[r2SCAN meta-GGA] Na5Tb4Si4O16F (I-4, #82), neutral sodium vacancy defect (VNa), 2a site (0, 0, 0), Na-rich conditions: formation energy before geometry optimization = 5.21 eV, change in the non-4f part of the net moment = 1 μB
[r²SCAN+rVV10 with HSE06 band edges] PdGeO4 (C2/m), N on O's site, site 4i at 0.39 0 0.14, in equilibrium with the phases into which the crystal would decompose: formation energy ΔE_f with the Fermi level at the center of the bandgap = 4.31 eV
[r²SCAN with HSE06 band edges] SrGe2P2 (P4_2mc, #105), sulfur substitutional on phosphorus (SP), under the most favorable growth conditions for the defect: formation energy ΔE_f with the Fermi level at the center of the bandgap = 1.61 eV
[r²SCAN with HSE06 band edges] Zr3SiO8 (I-42m, #121), aluminum substitutional on zirconium (AlZr), 4d site at (0, 0.5, 0.25): full width at half maximum of the emission band at 300 K for electron capture at charge 0 = 0.70 eV
[r²SCAN with HSE06 band edges] In2Si2O7 (C2/m), interstitial In (remark: further charges may be stable): emission FWHM at 300 K for hole capture in charge state +1 = 0.67 eV
[r²SCAN+rVV10 with HSE06 band edges] strontium indium sulfide (Fddd, #70), magnesium substitutional on indium (MgIn), Wyck. 32h, x/a = 0.09, y/b = 0, z/c = 0.95 (remark: further charges may be stable): full width at half maximum of the emission band at 300 K for electron capture at charge 0 = 0.49 eV
[r2SCAN meta-GGA] Ba6ZnAl(103) surface (I4/mmm, #139), top layer Zn, then 3 Ba: workfunction = 2.38 eV
[r²SCAN+rVV10 with HSE06 band edges] Ag2SnSe3 (Imm2, #44), tin-on-silver antisite (SnAg), under the most favorable growth conditions for the defect: defect formation energy at the valence band maximum (q = +3) = 1.35 eV, defect formation energy at the valence band maximum (q = +2) = 1.17 eV, defect formation energy at the valence band maximum (q = +1) = 1.01 eV, defect formation energy at the valence band maximum (q = 0) = 1.06 eV